Simulation summary

- monolayer MoS₂ with 2.9 F per nm² added, recoil ejection of MoF3S from the surface, single trajectory, recoil energy 2.295 eV, whole MoF₃S group kicked along the outward surface normal, 1 Mo–S bond to the surface, group's Mo atom 1.57 Å below the topmost atom, 1.40 nm² cell, 0 K: r2SCAN molecular dynamics peak restoring force on the MoF₃S group 1.94 eV/Å, distance risen by the MoF₃S when the restoring force peaks 0.620 Å, θ of ejected MoF₃S (from the normal, on clearing the surface) 22 °, surface-parallel component of the MoF₃S translational energy at escape 0.03 eV, kinetic energy of the MoF₃S group about its centre of mass as it comes free 0.04 eV, slab kinetic energy as MoF₃S clears the surface 0.55 eV